First-principles data

According to r2SCAN+rVV10, the reaction PH* → P* + H* (decomposition of an adsorbed fragment; the group's H moves to a surface Si atom that is bonded to its site) bridging neighbouring atoms of two dimers in one row (Si and Si) on (001)-(2×1) surface of Si, clean away from the reaction site (2.36 nm² cell) (remark: other bonds change too; the surface rearranged as it relaxed) has a zero-point correction to the activation barrier (from the start of the path) of -0.09 eV.
According to r2SCAN+rVV10, the reaction O-Zr(C5H5)(NMe2)2* + O3 → O-Zr(C5H5)(NMe2)(NMeCH2-OOOH)* (oxidant's insertion; following O-H* + ZrCp(NMe2)3 → O-Zr(C5H5)(NMe2)2* + HNMe2; the grafted Zr is bonded to one O of the surface) on OH-terminated α-cristobalite SiO<sub>2</sub>(101), 4.9 single SiOH/nm² (1.63 nm² cell) (remark: an electron probably moves on adsorption; the surface has already gained unpaired spins) has a zero-point correction to the activation barrier (from the adsorbed state) of -0.12 eV and a zero-point correction to the adsorption energy before reaction of 0.04 eV.